[DFT-LDA] TiCo2Al (P4/mmm), (110) surface, 6.2 Å film (remark: doubtful): density of states within about 0.2 eV of the Fermi energy = 0.577 states/eV per atom
[GGA-PBE] MoTiN2 (P-6m2), (11-20) surface, 4.3 Å thin film: density of states within about 0.2 eV of the Fermi energy = 0.723 states/eV per atom